compound; case; functional; result
neutral Zn atom interacting with a neutral Sn atom in vacuum; lowest unrestricted SCF solution located; scalar-relativistic r2SCAN; "net number of unpaired electrons at 0.3 Å 2; net number of unpaired electrons at 0.4 Å 0.00; net number of unpaired electrons at 0.45 Å 0.00; net number of unpaired electrons at 0.5 Å 0.00; net number of unpaired electrons at 0.6 Å 0.00; net number of unpaired electrons at 0.7 Å 0.00"
neutral Ca atom interacting with a neutral Sn atom in vacuum; lowest unrestricted SCF solution located; scalar-relativistic r2SCAN; "net number of unpaired electrons at 0.3 Å 0.00; net number of unpaired electrons at 0.35 Å 2; net number of unpaired electrons at 0.4 Å 2; net number of unpaired electrons at 0.45 Å 2; net number of unpaired electrons at 0.5 Å 2; net number of unpaired electrons at 0.6 Å 4"